Computed values

Formula & System & Theory & Remark & Elastic constant C11 [GPa] & Elastic constant C22 [GPa] & Elastic constant C33 [GPa] & Elastic constant C23 [GPa] & Elastic constant C13 [GPa] & Elastic constant C12 [GPa] \\
\hline
Y,Ti-codoped polar orthorhombic (Pca2_1) ZrO2 with Y on 6.25% and Ti on 3.12% of the cation sites and compensating vacancies on 1.56% of the O sites & σ = 0, Zr29Y2TiO63 SQS (one configuration), monodomain, direction 1 = longest axis, direction 3 = +P defined from the fluorite structure & HSE06 & not checked against measurements & 212 & 340 & 348 & 85 & 29 & 55 \\